Crystal & Symmetry & Method & Work function [eV] \\
\hline
(01$\bar{1}$1)-oriented Sc$_{2}$O surface & P$\bar{3}$m1 & r2SCAN & 3.18 \\
(0 1 0)-oriented Ti$_{4}$MgN$_{5}$ surface & Immm & r2SCAN & 2.75 \\